Q: What does r2SCAN+SOC give for the (010) surface of CsZnAs (C2/m) (4.2 Å film)?
A: The calculated smallest direct gap is 0.455 eV.

Q: What does MS1 give for the (010) surface of SnTiO3 (P21/m) (5.6 Å film)?
A: The calculated smallest direct gap is 2.879 eV.

Task: estimate the HISS result for the (110) surface of SrCO3 (Ama2) (10.7 Å film).
Answer: calculated smallest direct gap 6.655 eV

Task: estimate the hybrid DFT (HSE06) result for the monoclinic CaK$_2$Br$_4$ (100) surface (No. 12) (18.3 Å slab).
Answer: calculated smallest direct gap 5.315 eV

Task: estimate the DFT (PBEsol) result for the orthorhombic ordered Sn$_{0.5}$Ge$_{0.25}$Si$_{0.25}$O$_2$ (010) surface (No. 44) (9.7 Å slab).
Answer: calculated smallest direct gap 0.819 eV

Task: estimate the DFT (r2SCAN) result for the (11-20) surface of SrLaAsS (R3m) (8.6 Å film).
Answer: calculated smallest direct gap 1.346 eV

Q: What does rVV10 give for Ge2SnF8 (C2/m)?
A: The calculated smallest direct gap is 3.239 eV.

Q: What does DFT (PBEsol) give for the beta-AlLiH$_4$ (001) surface (7.8 Å slab)?
A: The calculated smallest direct gap is 4.021 eV.

Q: What does hybrid DFT (HSE06) give for the orthorhombic BiAgSF$_2$ (100) surface (No. 63) (3.8 Å slab)?
A: The calculated smallest direct gap is 4.265 eV.

Task: estimate the DFT (r2SCAN) result for α-Ga2O3 (R-3c).
Answer: calculated smallest direct gap 3.807 eV
Experiment gives it a smallest direct gap of 5.3 eV (α (corundum)).

Q: What does DFT (r2SCAN) give for monoclinic SrSbS$_2$I (No. 11)?
A: The calculated smallest direct gap is 2.415 eV.

Q: What does hybrid DFT (HSE06) give for the monoclinic HgBa$_2$O$_2$Br$_2$ (010) surface (No. 12) (6.4 Å slab)?
A: The calculated smallest direct gap is 4.234 eV.

Task: estimate the hybrid DFT (HSE06) result for a thin film exposing the (10$\bar{1}$1) face of ZrGe$_2$O$_6$ (thickness ≈ 12 Å, indices referred to the ordered cell).
Answer: calculated smallest direct gap 5.039 eV

Task: estimate the HSE06+D3(BJ) result for a two-dimensional structure of monoclinic ordered W$_{0.5}$Mo$_{0.5}$STe (No. 6) (layer number N = 1).
Answer: calculated smallest direct gap 1.929 eV

Q: What does HISS give for the orthorhombic ordered CdS$_{0.4}$Te$_{0.6}$ (100) surface (No. 44) (8.8 Å slab)?
A: The calculated smallest direct gap is 2.682 eV.

Q: What does r2SCAN+SOC give for the rhombohedral IrKS$_2$ (11$\bar{2}$0) surface (No. 160) (5.5 Å slab) (remark: doubtful: the gap is so narrow that the bands may be crossed or inverted)?
A: The calculated smallest direct gap is 0.193 eV.